LaYSe2F2 (space group R-3m), (01-15) slab by r2SCAN+rVV10 (remark: may be polar) → surface energy γ 0.84 J m-2
TlGa2(BO3)3 (space group P-3c1) by r2SCAN+rVV10 → atomic volume 9.4 Å3/atom
Hf6Ag2Hg4N3 (space group C2/m), (101) slab by r²SCAN → workfunction 3.86 eV
anatase titania, (101) slab, slab: large by the study of adsorption in HSE06 (starting from r2SCAN's structures) → HSE06 adsorption energy of H2O -0.67 eV, HSE06 adsorption energy of NH3 -0.93 eV, adsorption energy of H2O relative to that of NH3 at the HSE06 level 0.26 eV
Ba16CuAl6TaSb8S40 (space group Cm) by HSEsol → atomic volume 26.3 Å3/atom
Ca3CdSe4 (space group Pm-3m) by r2SCAN+rVV10 → shear modulus of elasticity 35 GPa, Young's modulus E 88 GPa
SrNpO4 (space group Cmmm) by r²SCAN → atomic volume 16.1 Å3/atom
macedonite (lead titanium oxide) by r2SCAN+rVV10 → flatness of the crystal's equilibrium form 1.09, area-averaged γ of the equilibrium crystal shape (ECS) 1.11 J m-2
Ag3AsSe4 (space group Pmn21) by HSE → computed min. direct gap 0.96 eV
chalcopyrite cadmium tin diarsenide by the study of doping limits (r2SCAN+rVV10, against HSE06's band edges) → p-type dopability limit above the valence band edge -0.11 eV, n-type pinning energy below the CBM -0.80 eV
Cu2SnTe3 (space group Imm2), H_{i} by r2SCAN+rVV10 → interstitial hydrogen binding energy -0.64 eV, lattice volume expansion due to a single hydrogen interstitial -3.2 Å³, change in total magnetization of the cell upon insertion of one H atom 0.00 μB
Y4Ir2CuAg (space group P4/mmm), neutral Ag vacancy by r²SCAN → vacancy-induced Δμ_tot 0.00 μB
tetraarsenic trisulfide (space group P21/m) by an optimally tuned hybrid (PBE-based, with a spin-orbit correction) → computed Eg,dir − Eg,fund (OT hybrid functional) 0.15 eV
CsBaBi2Nb3O12 (space group Cm) by r²SCAN → heat of formation -2.46 eV per atom
Ca4YNi8Si2 (space group I41/a) by r²SCAN → shear modulus of elasticity 47 GPa, Young's modulus E 124 GPa
Ag8PbMg16ZnGa6S32 (space group P-42m) by r2SCANh → magnetic moment 0.00 Bohr magnetons per atom
CuZn2AlS4 (space group I-42m) by HSE → computed band-gap energy 3.02 eV
HSQ (space group C2) by HSE → computed band-gap energy 8.24 eV
Tl4TiO4 (space group I-4), (120) slab by r2SCAN+rVV10 → surface energy γ 0.28 J m-2
Ac2O2S (space group P-3m1) by r2SCAN+rVV10 → shear modulus of elasticity 49 GPa, Young's modulus E 125 GPa
Ba3MgGe2O8 (space group P-3) by r²SCAN → atomic volume 15.0 Å3/atom
WCrCo2B2 (space group Pmn21), (111) slab by r²SCAN → surface energy γ 3.30 J m-2
Lu2Ni2O7 (space group C2/m) by r2SCAN+U → computed min. direct gap 0.41 eV
Tl3ZnCl5 (space group I4/mcm), (114) slab by r2SCAN+rVV10 (remark: perhaps lowered by a distortion) → surface energy γ 0.32 J m-2